First-principles data

Task: estimate the MS0 result for GaRhRuZr (space group F-43m, No. 216).
Answer: density of states within about 0.2 eV of the Fermi level 0.065 states/eV per atom

Q: What does DFT (PBEsol) give for MgZn3O4 (space group R3m) (remark: without LO-TO splitting)?
A: The highest zone-center phonon is 593 cm-1.

Q: What does PET-OMat-S (machine-learned potential) give for rhombohedral perovskite AlLaO3 (+2.4% uniaxial strain along [1-100], other dimensions held)?
A: The energy relative to the unstrained cell is 6.410 meV/atom and the uniaxial stress, positive in tension is 7.665 GPa.

Task: estimate the r2SCAN meta-GGA result for NiRu2Nb (space group P4/mmm, No. 123).
Answer: lowest optical phonon at the zone centre (negative if imaginary) 159.0 cm⁻¹